DFT-r2SCAN run on VW7 (P4/mmm, #123), neutral vacant W site (site 2 of 4), 32-atom cell finished: average outward breathing displacement of the defect's nearest neighbours = -0.041 angstrom, maximum displacement of a host atom from its unrelaxed position = 0.041 angstrom
DFT-r2SCAN run on boron nitride (F-43m, #216), substitutional Cr on the B site, 1 in 27 finished: net spin magnetisation per cell = 3 μ_B, largest on-site spin moment = 2.216 μ_B
GAM run on MgYPd(10-10) surface (P-62m, #189), 12.8 Å film finished: WF = 3.04 eV
AM05 run on chalcopyrite copper thiogallate, substitutional Zn on the Ga site, 1 in 8 (remark: doubtful: it includes the strain energy of another functional's geometry) finished: ΔE_sub = 0.46 eV
HISS+SOC run on Y2ScZr3N6(010) surface (C2/m, #12), 14.7 Å film finished: WF = 2.86 eV
DFT-r2SCAN run on Cu3PtZn (C2/c, #15) finished: electronic DOS in a window of about ±0.4 eV centered on the Fermi energy = 0.309 states/eV per atom
MS0 run on In5AlN2As4 (P3m1, #156), substitutional Si on the As site (site 1 of 4), 1 in 12 (remark: doubtful: it includes the strain energy of another functional's geometry) finished: ΔE_sub = 1.57 eV
DFT (LDA) run on delafossite ScCuO2 (R-3m), La substituting for Sc, 1 in 13 (remark: doubtful: it includes the strain energy of another functional's geometry) finished: ΔE_sub = 1.39 eV
DFT-r2SCAN run on AcCd2BiO6 (R3, #146), substitutional Ag on the Cd site (site 2 of 2), 1 in 6 finished: net spin magnetisation per cell = 1 μ_B, largest on-site spin moment = 0.392 μ_B
AM05 run on Rh2Al5 (P63/mmc, #194), substitutional Pt on the Rh site (9-fold site), 1 in 8 finished: electronic DOS in a window of about ±0.4 eV centered on the Fermi energy = 0.226 states/eV per atom
DFT-HSE06 run on FeSeS (P2/m) finished: computed electronic band gap = 1.45 eV
DFT-HSE06 run on SrGeOSe2 (P212121, #19) finished: atomic volume = 25.4 Å3/atom
r2SCAN+D3(BJ) run on VSn2S5Se (Cm, #8) (remark: doubtful: so small a gap may close between the k-points) finished: computed electronic band gap = 0.06 eV
MACE-MPA-0 (machine-learned potential) run on La2PtN2 (I4/mmm), (110) surface, 10.5 Å film finished: E_surf = 0.58 J/m²
DFT-r2SCAN run on Cs4AsI (R-3m), Te substituting for As, 1 in 4 finished: computed highest occupied to lowest unoccupied eigenvalue gap = 0.000 eV
DFT-PBEsol run on PdAuAgIn (I-4m2), Pt substituting for Pd, 1 in 8 finished: electronic DOS in a window of about ±0.4 eV centered on the Fermi energy = 0.356 states/eV per atom
MVS run on fcc plutonium(II) hydride, neutral vacant Pu site, 24-atom cell (remark: not the ground state) finished: electronic DOS in a window of about ±0.4 eV centered on the Fermi energy = 0.275 states/eV per atom, spin polarization ratio near the Fermi energy = 28.68 %, net spin magnetisation per cell = 37.99 μ_B, largest on-site spin moment = 5.242 μ_B
DFT (LDA) run on ScCuOS(100) surface (P4/nmm, #129), 7.2 Å film (remark: doubtful: the cells may differ in a second way, such as a distortion that only some of them made, so their differences needn't come from the stated change) finished: CBM depth below vacuum = 2.85 eV
DFT-PBEsol run on AcTlI, neutral Tl-on-I antisite defect in a sheet, 24-atom cell finished: net spin magnetisation per cell = 2 μ_B, largest on-site spin moment = 0.566 μ_B
r2SCAN+D3(BJ)-ATM run on Sr2Cu3Al6(10-10) surface (P-62m, #189), 6.7 Å film finished: WF = 3.23 eV
DFT-HSE06 run on Ti3Co4Cu (R-3m, #166), neutral vacant Co site (next to 6 Co, 1 Cu and 7 Ti), 32-atom cell, from the pure elements (remark: doubtful: it includes the strain energy of another functional's geometry) finished: defect formation enthalpy ΔH_f = 0.63 eV
MN15-L run on La2YSbP (Pmc21, #26) finished: electronic DOS in a window of about ±0.4 eV centered on the Fermi energy = 0.799 states/eV per atom
PBEsol+SOC run on rock-salt plutonium telluride(110) surface, 8.7 Å film finished: electronic DOS in a window of about ±0.2 eV centered on the Fermi energy = 3.556 states/eV per atom, largest on-site spin moment = 5.267 μ_B, max. abs. orbital moment on a single atom = 2.491 μ_B
DFT-PBEsol run on GaB3N3P (P3m1) finished: polycrystalline shear wave velocity = 6.242 km/s, Debye temperature Θ_D from the average sound velocity = 1001 K